{"compound": "TiFeCoSn", "space_group": "F-43m", "system": "(110) surface, 4.2 Å film", "method": "GGA-PBEsol", "surface energy [J/m²]": 1.85}
{"compound": "CsPdBr3", "space_group": "C2/c", "system": "(110) surface plane, 19.0 Å film", "method": "HSE06 hybrid DFT", "remark": "doubtful: it includes the strain energy of another functional's geometry", "surface energy [J/m²]": 0.09}
{"compound": "CaMgGe", "space_group": "Pnma", "system": "(100) surface, 14.8 Å film", "method": "optB86b-vdW", "remark": "doubtful: it includes the strain energy of another functional's geometry", "surface energy [J/m²]": 0.98}
{"compound": "Ba3ZnN2O", "space_group": "P4/mmm", "system": "(110) surface plane, 11.5 Å film", "method": "SevenNet-0+D3(BJ) (machine-learned potential)", "surface energy [J/m²]": 0.43}
{"compound": "MoIr2Al", "space_group": "P4/mmm", "system": "(110) surface plane, 8.0 Å film", "method": "HISS", "remark": "doubtful: it includes the strain energy of another functional's geometry", "surface energy [J/m²]": 3.28}
{"compound": "ScHf2Zr4", "space_group": "R-3m", "system": "(11-20) surface plane, 4.8 Å film", "method": "GGA-PBEsol", "surface energy [J/m²]": 1.75}
{"compound": "V4MoMn5", "space_group": "P4/mmm", "system": "(110) surface plane, 8.1 Å film", "method": "PET-OMat-S (machine-learned potential)", "surface energy [J/m²]": 2.83}
{"compound": "ZrTi2C3", "space_group": "I4/mmm", "system": "(110) surface plane, 6.7 Å film", "method": "GGA-PBEsol", "surface energy [J/m²]": 1.74}